First-principles data

Task: estimate the optB88-vdW//r2SCAN+rVV10 result for the reaction [C4H9O3P]H* + Hf(NMe2)4 → [C4H9O3P]Hf(NMe2)3* + HNMe2 (Hf(NMe2)4 = tetrakis(dimethylamido)hafnium) at a full inhibitor layer of butylphosphonic acid (bound by BuPO3H2 + OH* → PC4H10O3* + H2O; 4.7 per nm²), less one molecule per cell, on amorphous Ta2O5 with 4.7 OH per nm² (1.27 nm² cell) (remark: not checked against measurements; one patch of a glass that a learned potential made; the reference layer relaxed to a lower form; the slab has a lower form).
Answer: saddle-point energy relative to the isolated reactants -1.18 eV, E_a from the adsorbed state 0.02 eV, energy change of reaction from isolated reactants to adsorbed products -2.10 eV and ΔE_r for non-interacting reactants going to non-interacting products -1.53 eV

Task: estimate the rev-vdW-DF2//r2SCAN+rVV10 result for the reaction [C5H4N]* + Mo(NtBu)2(NMe2)2 → NMe2* + [C5H4N]Mo(NtBu)2(NMe2)* (Mo(NtBu)2(NMe2)2 = bis(tert-butylimido)bis(dimethylamido)molybdenum) at a full inhibitor layer of pyridine (bound by pyridine → C5H4N* + ½ H2; 4.6 per nm²), less one molecule per cell, on bare Mo(110) (1.54 nm² cell) (remark: not checked against measurements; from a constrained structure, not a true saddle).
Answer: saddle-point energy relative to the isolated reactants 1.30 eV

Task: estimate the rev-vdW-DF2//r2SCAN+rVV10 result for the reaction Hf(OtBu)4 → C16H35HfO4* + H* (by C-H scission; Hf(OtBu)4 = tetrakis(tert-butoxo)hafnium) at a full inhibitor layer of bis(dimethylamino)dimethylsilane (bound by SiMe2(NMe2)2 → SiC6H17N2* + ½ H2; 1.9 per nm²), less one molecule per cell, on Ru (0001), bare (A = 1.57 nm² per cell) (remark: not checked against measurements).
Answer: saddle-point energy relative to the isolated reactants -0.35 eV, E_a from the adsorbed state 0.84 eV, ΔE_TS, inhibited minus uninhibited surface, each at its best site 1.19 eV and energy change of reaction from isolated reactants to adsorbed products -1.05 eV

Q: What does optB88-vdW//r2SCAN+rVV10 give for the reaction Mo(NtBu)2(NMe2)2 → Mo(NtBu)2(NMe2)* + NMe2* (Mo(NtBu)2(NMe2)2 = bis(tert-butylimido)bis(dimethylamido)molybdenum) at a full inhibitor layer of acetylacetone (enol) (bound by Hacac → C5H7O2* + ½ H2; 2.7 per nm²), less one molecule per cell, on W (110), bare (A = 1.48 nm² per cell) (remark: not checked against measurements; its electronic state is in doubt)?
A: The saddle-point energy relative to the isolated reactants is 0.24 eV, the E_a from the adsorbed state is 0.58 eV and the ΔE_TS, inhibited minus uninhibited surface, each at its best site is 5.03 eV.

Q: What does optB88-vdW//r2SCAN+rVV10 give for the reaction O-H* + SiH3Cl → O-SiH3* + HCl on amorphous Al2O3 with 7.2×10¹⁴ OH/cm² (A = 1.11 nm² per cell) (remark: r2SCAN+rVV10 missed its lab check on barriers; a higher saddle may lie on the way; one patch of a glass that a learned potential made; other bonds change too; the saddle may be that of another motion; the slab has a lower form)?
A: The saddle-point energy relative to the isolated reactants is -0.32 eV.

Task: estimate the rev-vdW-DF2//r2SCAN+rVV10 result for the reaction [CH2O3S]H* + RuO4 → [CH2O3S]ORuO2(OH)* at a full inhibitor layer of methanesulfonic acid (bound by MeSO3H + OH* → CH3SO3* + H2O; 0.7 per nm²) on methylated amorphous SiO2 (a model of SiOCH), with 2.8 Si-CH3 and 1.4 OH per nm² (1.45 nm² cell) (remark: not checked against measurements; an unconfirmed saddle; one patch of a glass that a learned potential made; the slab may have a lower form).
Answer: saddle-point energy relative to the isolated reactants 1.15 eV and E_a from the adsorbed state 1.56 eV

Task: estimate the r2SCAN+rVV10 result for the reaction Si-O + HCl → Si-Cl + H-O of one molecule with one Si-O bond in organosilicate glass (SiCOH) with one methyl group to each Si (modelled as Si22C22O33H66) (at one 1.64 Å bond picked for a low transition state, with the attacked Si bonded to O at 1.61, O at 1.64, O at 1.64 and C at 1.84 Å, and the leaving O to 2 Si at an angle of 127° to the bond) (remark: barely checked against measurements; the glass is a bond-switching model; probably about 0.2 eV too low, to judge by coupled cluster on molecules).
Answer: transition state energy E_TS (referenced to the free gas and pristine glass) 0.92 eV and transition-state energy above the molecule's lowest state beside the bond 1.41 eV

Q: What does rev-vdW-DF2 on r2SCAN+rVV10 geometries give for the reaction Si-O + H2 → Si-H + H-O of one molecule with one Si-O bond in Si32C16O48H32 supercell representing OSG (SiCOH) with one CH2 bridge per three oxygen bridges (single typical site: bond length 1.63 Å, Si under attack with 4 O neighbors, departing O with 2 Si neighbors and a bond angle of 144°) (remark: barely checked against measurements; the glass is a bond-switching model; probably about 0.2 eV too low, to judge by coupled cluster on molecules)?
A: The transition state energy E_TS (referenced to the free gas and pristine glass) is 2.77 eV and the transition-state energy above the molecule's lowest state beside the bond is 2.88 eV.